Computed values

## Pt₃Zr₃Sb₄ (I-43d)
LAK results
calculated Eg,dir − Eg (LAK): 0.26 eV